Within PBE, orthorhombic Ta2BeB (space group #38) is found to have a volume of 12 Å³ per atom.

Be2CrO3 (space group P42/mmc) (transition: Néel) was studied in r²SCAN+U fit to orders, where its Weiss temperature θ from a fit to spin-configuration energies equals -1831 K and its spin-wave bandwidth from exchange constants fitted to magnetic orderings equals 286 meV.

rhombohedral Al3O3N (space group #166) was studied in HSE06, where its magnetic moment equals 0.0 μ_B/atom.

As measured, ZnGeAs2 (I-42d) has a formation enthalpy of -73.2 kJ/mol. Within r²SCAN, chalcopyrite zinc germanium diarsenide (space group #122) is found to have a ΔE_f of -0.2 eV/atom.